DFT results

## SnCl4 (tin tetrachloride) (I-42m, tetragonal)
vdW-DF-cx results
calculated smallest direct gap: 2.807 eV